Calculated properties

compound & symmetry & system & method & remark & calculated smallest direct gap [eV] \\
\hline
Zr2N2O & I4/mmm, #139 & at 3 GPa & HSE06@PBE & - & 3.334 \\
BaO2 & I4/mmm & on the lattice of SrO2 & PBE & doubtful & 2.430 \\
cubic strontium zirconate & Pm-3m, #221 & - & HSE06 & - & 5.154 \\
Mg5ZnO6 & P31m & - & PBE & - & 2.926 \\